r2SCAN gives Pb3TaSn2O9 [P-3m1] a formation energy of -1.8 eV/atom.

MACE-MPA-0 (machine-learned potential) predicts that monoclinic P1 Sc3 Se2 [C2/c, monoclinic] has a formation energy of -1.6 eV/atom.